formula, space group, system, method, remark, avg. transverse strain εT [%]
CdHgS2, P3m1, +1% uniaxial strain along [11-20], DFT-PBEsol, -, -0.372
CdZnTe2, "R3m, #160", +1% [11-20] uniaxial strain, DFT-PBE, -, -0.297
RuIrNiCu, "Pmm2, #25", -1% [100] uniaxial strain, DFT-PBE, doubtful, 0.281
barium sulfide (BaS), "P6_3/mmc, #194", +0.8% [1-100] uniaxial strain, DFT-PBEsol, -, -0.229
MgZn3Te4, I-42m, +0.8% uniaxial strain along [110], DFT-PBEsol, -, -0.244
hexagonal cadmium telluride, "P6_3mc, #186", +1.5% [1-100] uniaxial strain, DFT-PBEsol, -, -0.505
GeSi3C3Sn, "P3m1, #156", +1.6% [11-20] uniaxial strain, DFT-PBE, -, -0.313
ZnFeSe2, "P-4m2, #115", +1% [001] uniaxial strain, rev-vdW-DF2, -, -0.192
FePtNi2, P-6m2, -1.2% uniaxial strain along [1-100], DFT-PBE, -, 0.363
HfZrN2, "P-6m2, #187", +1% [1-100] uniaxial strain, DFT-PBE, -, -0.205
27R-silicon carbide, -, +3% [0001] uniaxial strain, DFT-PBEsol, -, -0.247
Mg2Ni3Ga, "R-3m, #166", +1.5% [1-100] uniaxial strain, DFT-PBEsol, -, -0.349
δ-molybdenum mononitride, "P6_3mc, #186", +2.25% [0001] uniaxial strain, DFT-PBE, -, -0.639
ReW2O9, "P-3m1, #164", -2% [11-20] uniaxial strain, DFT (LDA), -, 0.716
PbMg2I6, "R3m, #160", -1.6% [0001] uniaxial strain, PBE+D3(BJ), -, 0.255
B2NP, "P3m1, #156", -1% [1-100] uniaxial strain, DFT-PBEsol, -, 0.133
Ge2Sc2Te5, "P-3m1, #164", +1% [1-100] uniaxial strain, rVV10, -, -0.250
Zr2In3Al3, "P-4m2, #115", -1.5% [001] uniaxial strain, DFT-PBE, -, 0.530
BaPbSn2O6, "P4/mmm, #123", +0.8% [110] uniaxial strain, DFT (r2SCAN), -, -0.198
chalcopyrite copper aluminum ditelluride, -, -1.2% [110] uniaxial strain, DFT-PBE, -, 0.339
Mo3ReS5Se3, P3m1, +2.4% uniaxial strain along [11-20], r2SCAN+D3(BJ), -, -0.526
ZrTiVN3, "P3m1, #156", -0.8% [1-100] uniaxial strain, DFT (r2SCAN), -, 0.210
Ru2PtAgAl, "I4mm, #107", +3% [110] uniaxial strain, DFT-PBEsol, -, -1.034
W4S7Se, "P3m1, #156", -3% [11-20] uniaxial strain, rev-vdW-DF2, -, 0.537
selenium (Se), "P3_121, #152", -2% [11-20] uniaxial strain, PBE+D3(BJ), -, 0.462
Al5P3As2, R3m, -1% uniaxial strain along [0001], DFT-PBE, -, 0.205
hexagonal GST, -, +1% [1-100] uniaxial strain, rev-vdW-DF2, -, -0.296
Sr2RuSnO6, "I4/m, #87", +0.5% [001] uniaxial strain, DFT-PBEsol, -, -0.157
Mo3Mn3Pt2, "P-6m2, #187", +2.4% [1-100] uniaxial strain, DFT-PBEsol, -, -0.690
In3GaSe4, "P3m1, #156", +1% [1-100] uniaxial strain, PBE+D3(BJ), -, -0.252
Sr2RuNbO6, "P4/mmm, #123", -1% [001] uniaxial strain, DFT-PBEsol, -, 0.270
Er2CuAl3, "R-3m, #166", -1.6% [0001] uniaxial strain, DFT (LDA), -, 0.349